Task: estimate the r2SCAN result for CoCuGe$_2$Mn (Pmma).
Answer: bulk modulus K 135 GPa

Task: estimate the r²SCAN+U result for CaCu$_2$O$_8$V$_2$ (P$\bar{1}$).
Answer: formation enthalpy -2.08 eV/atom

Q: What does r²SCAN+DMFT at 600 K with a fixed double counting, paramagnetic give for Co$_2$InZr$_2$ (P4/mbm)?
A: The PM-state E$_{gap}$ (DMFT) is 0.0 eV, the DMFT mass enhancement is 1.35, the γ$_{DMFT}$ per f.u. is 16.0 mJ/(mol K²), the instantaneous on-site magnetic moment m$_{inst}$ (DMFT) is 1.426 μB and the long-time local moment from DMFT is 0.30 μB.

Q: What does HSE06 give for Mg$_2$O$_6$WZn (R3)?
A: The magnetic moment per atom is 0.00 μB per atom.

Q: What does r²SCAN+U give for cubic perovskite CuLaO$_3$?
A: The max. atomic moment is 0.77 μB, the μ$_{0M}$ is 0.00 T and the energy by which FM order is favored over the best competing order is -137 meV per magnetic atom.

Measurements on GaInO3 (β-Ga2O3 type, C2/m) find a band gap of 3.3 eV (approximate).
Task: estimate the r²SCAN+rVV10 result for hexagonal GaInO$_3$.
Answer: theoretical band gap 2.23 eV

Task: estimate the r2SCAN result for Co$_3$Fe$_2$ (I4/mmm).
Answer: mass density 8.48 g/cm^3, decomposition energy (negative if stable) 0 meV/atom, cohesive energy 4.88 eV/atom and D(E$_F$) 0.42 per eV per atom

Task: estimate the r2SCAN result for Fe$_8$GaTa$_3$ (P3m1).
Answer: magnetic moment per atom 1.31 μB per atom